{"formula": "ordered In0.8Ga0.2P", "sg": "R3m, rhombohedral", "xc": "WC", "CBM effective mass [m_0]": 0.07}
{"formula": "Ge2SeTe", "case": "sheet, +0.5% biaxial strain in its plane", "xc": "r²SCAN+rVV10", "remark": "doubtful", "CBM effective mass [m_0]": 0.14}
{"formula": "ZrAl2SrO6", "sg": "P4/mmm, tetragonal", "case": "at 4 GPa", "xc": "DFT (PBE)", "CBM effective mass [m_0]": 0.62}
{"formula": "hexagonal GaInO3", "sg": "P63/mmc, hexagonal", "xc": "DFT (PBE)", "CBM effective mass [m_0]": 0.21}
{"formula": "BiCs3SbI9", "sg": "P3m1, trigonal", "xc": "DFT (PBEsol)", "CBM effective mass [m_0]": 0.24}
{"formula": "Al2B3N5", "sg": "C2, monoclinic", "case": "+1.5% (001) biaxial strain", "xc": "DFT (PBEsol)", "CBM effective mass [m_0]": 0.40}
{"formula": "K2CuAs", "sg": "Cmcm", "xc": "DFT (PBEsol)", "CBM effective mass [m_0]": 0.38}
{"formula": "YNbO4", "sg": "P21", "case": "-1% biaxial strain in the (001) plane", "xc": "TPSS", "CBM effective mass [m_0]": 1.52}
{"formula": "ordered Ge0.125Si0.875", "sg": "Pmm2, orthorhombic", "case": "[100], [010] shear strain component = +1.5%", "xc": "GFN1-xTB (tight binding)", "remark": "doubtful: the gap is so narrow that the bands may be inverted", "CBM effective mass [m_0]": 0.35}
{"formula": "PbTlBr3", "sg": "Pm-3m, cubic", "xc": "revPBE+D3(BJ)", "CBM effective mass [m_0]": 0.18}
{"formula": "caesium tin iodide", "sg": "P4/mbm, tetragonal", "xc": "r2SCAN meta-GGA", "CBM effective mass [m_0]": 0.12}
{"formula": "AlGaInP3", "sg": "P3m1, trigonal", "xc": "PBEsol+D3(BJ)", "CBM effective mass [m_0]": 0.12}
{"formula": "CdSnO2", "sg": "P4mm, tetragonal", "case": "at 4.5 GPa", "xc": "DFT (PBE)", "remark": "doubtful: the gap is so narrow that the bands may be inverted", "CBM effective mass [m_0]": 0.35}
{"formula": "Zn4Cd3SnO8", "sg": "Cm, monoclinic", "xc": "DFT (PBEsol)", "CBM effective mass [m_0]": 0.75}
{"formula": "Cs2AgSbCl6 double perovskite", "sg": "Fm-3m", "case": "-1% biaxial strain in the (110) plane", "xc": "r2SCAN meta-GGA", "remark": "doubtful", "CBM effective mass [m_0]": 0.36}
{"formula": "Sn3S5Se", "sg": "P3m1, trigonal", "case": "-2.25% biaxial strain in (0001), no Poisson relaxation", "xc": "DFT (PBEsol)", "CBM effective mass [m_0]": 0.32}
{"formula": "ordered MgS0.5Se0.5", "sg": "Cm, monoclinic", "xc": "DFT (PBEsol)", "CBM effective mass [m_0]": 0.22}
{"formula": "Ca2Sr2As2O", "sg": "Cmm2, orthorhombic", "case": "+2% (100) biaxial strain", "xc": "rev-vdW-DF2", "CBM effective mass [m_0]": 0.28}
{"formula": "PtZrS4", "sg": "P2/m, monoclinic", "xc": "DFT-LDA", "CBM effective mass [m_0]": 0.42}
{"formula": "ordered Cd0.4Hg0.2Zn0.4S", "sg": "Cm, monoclinic", "xc": "PW91", "CBM effective mass [m_0]": 0.12}
{"formula": "W4SSe7", "sg": "P3m1", "case": "-3% uniaxial strain along [11-20], other dimensions held", "xc": "PBE+D3(BJ)", "remark": "doubtful", "CBM effective mass [m_0]": 0.45}
{"formula": "CdZnSeTe", "sg": "P3m1", "xc": "DFT-LDA", "CBM effective mass [m_0]": 0.07}
{"formula": "PbHfBa2O6", "sg": "I4/m, tetragonal", "xc": "r2SCAN meta-GGA", "CBM effective mass [m_0]": 0.39}
{"formula": "ordered AlP0.75Sb0.25", "sg": "Cm, monoclinic", "case": "[010], [001] shear strain component = +2.4%", "xc": "r2SCAN meta-GGA", "CBM effective mass [m_0]": 0.33}